Calculated properties

At the DFT (r2SCAN) level, GaAsS4 in I-4 (on the lattice of AlAsS4) (remark: doubtful: two programs disagree under PBEsol) shows a ⟨d⟩ from the Ga site to its 4 NNs of 2.288 angstrom. At the DFT (r2SCAN) level, Ga4SiGe3P4 in Cm shows a ⟨d⟩ from the Ga site to its 4 NNs of 2.387 angstrom.